Computed values

compound	space group	system	method	result
NaRaP	P6_3/mmc, hexagonal	-	r2SCAN+rVV10	heat of formation -0.8 eV atom⁻¹
ScTi2Pt	P4_2/mmc, tetragonal	-	DFT-r2SCAN	density 8.12 g cm⁻³; energy relative to the most stable decomposition products 138 meV/atom; cohesive energy 5.37 eV atom⁻¹; Fermi-level density of states 0.76 per eV per atom
Na2MgSnTe4	I-42m	-	r2SCAN+rVV10	calculated Kane energy at the minimum direct band gap 0.00 eV; calculated absorption onset relative to the band gap 0.23 eV
zincblende indium monophosphide	F-43m, cubic	temperature: 300, bands: hse06, carriers: electrons, doping: 19	strained cells' levels (r2SCAN, without spin-orbit coupling)	electron deformation potential 6.4 eV
BaPb3Se4	Pm-3m, cubic	-	r2SCAN+rVV10	heat of formation -1.1 eV atom⁻¹
Sr2ScO3F	I4mm, tetragonal	-	DFT-HSE06	calculated direct band gap 5.51 eV
CaGeN2	I-42d	-	r2SCAN with independent particles and HSE06's gap, where absorption reaches 1 per μm	optical absorption edge taken at α = 1 μm⁻¹ 4.10 eV
MgTa2(BO3)4	P-1, triclinic	-	DFT-HSE06	calculated band gap in the presence of spin-orbit coupling 5.66 eV